First-principles data

interstitial F at the coincidence interface of Si-terminated CoSi2(111) with Ta-terminated WC-type TaN(0001), one solute atom per 0.86 nm², matched at 7:12 surface cells, rotated by 10.9°, TaN strained by -2.2% and -2.2% by r2SCAN meta-GGA (remark: not checked against measurements; an idealized interface, with no sites tried inside the TaN; the conductor would break within itself first) → E_seg,FS (interstitial site in bulk CoSi2, solute on the CoSi2 fracture surface, negative if favourable) -4.37 eV